Compound; Space group; Case; experimental value; Method; Remark; Highest optical phonon frequency at Γ [cm-1]
hcp Pd; P63/mmc; -; -; DFT (r2SCAN); without LO-TO splitting; 214
NbMoS4; P-6m2; +3% biaxial strain parallel to (0001); -; GFN1-xTB (tight binding); without LO-TO splitting; 381
LaB6 (lanthanum hexaboride); Pm-3m; under 8 GPa; LaB6 (Pm-3m) at ambient pressure: highest zone-centre phonon = 1258 cm⁻¹ (single crystal, A1g mode, highest of the Raman-active modes, Raman scattering); DFT (r2SCAN); without LO-TO splitting; 1342
Sn3Si5; P-43m; on the lattice of Si5Ge3; -; DFT (PBEsol); without LO-TO splitting; 541
Ge2PBr; -; nanosheet; -; DFT (LDA); without LO-TO splitting; 378
B20 ruthenium monosilicide; -; -; -; DFT (LDA); without LO-TO splitting; 451
Li3Co2VO6; C2/m; -; -; SevenNet-l3i5 (machine-learned potential); without LO-TO splitting; 562
SrFCl; F-43m; -; -; DFT (LDA); without LO-TO splitting; 245
TiW; Cmmm; +1% biaxial strain parallel to (001); -; EAM (force field); without LO-TO splitting; 284
Mo2SSe3; -; nanosheet, uniaxial strain of +4% parallel to the shortest primitive vector, no Poisson relaxation; -; GFN1-xTB (tight binding); without LO-TO splitting; 347
WMoS2Se2; P3m1; +4.5% biaxial strain in the (0001) plane, other dimensions held; -; PBE+D3(BJ); without LO-TO splitting; 416
Sn2ZrTiO6; P4mm; -; -; DFT (PBEsol); without LO-TO splitting; 826